When H2CoO2 in P-3m1 (+1.6% biaxial strain in the (0001) plane) is calculated with DFT (LDA), the calculated energy gap is 0.00 eV.